Formula; Symmetry; System; Method; Remark; Incompressibility [GPa]
Cu₃Mn; No. 47; -; MACE-MPA-0 (machine-learned potential); not the ground state; 126
Li2TaNbO6; P4/m; -; MACE-MPA-0 (machine-learned potential); -; 140
InAl₂As₃; No. 156; in the InAl₂Sb₃ lattice; DFT-PBEsol; -; 18
CoPdPt; No. 107; -; EAM (force field); -; 238
ordered Na₀.₅Li₀.₅Ni₂O₃; No. 164; -; MACE-MPA-0 (machine-learned potential); -; 135
In3SbP2; Cc; -; MACE-MPA-0+D3(BJ) (machine-learned potential); -; 61
YVO3; Imma; -; CHGNet 0.3.0 (machine-learned potential); -; 144
ordered In₀.₄Ga₀.₆Sb; No. 5; -; SevenNet-l3i5 (machine-learned potential); -; 31
Sc₂InY₂N₅; No. 166; -; PET-OMat-S (machine-learned potential); -; 169
InGa2YN4; P-42m; -; DFT-PBEsol; -; 147
ordered AlP₀.₂₅As₀.₅Sb₀.₂₅; No. 6; -; PET-MAD-S 1.6 (machine-learned potential); -; 65
Hf3MoN4; Cmmm; -; r2SCAN+D3(BJ)-ATM; -; 291